K6F7 (space group P-1) by r2SCAN+rVV10 -> volume per atom 19.3 Å^3/atom
WTe₂ (space group R3̄m) by HSE06 -> calculated direct band gap 1.41 eV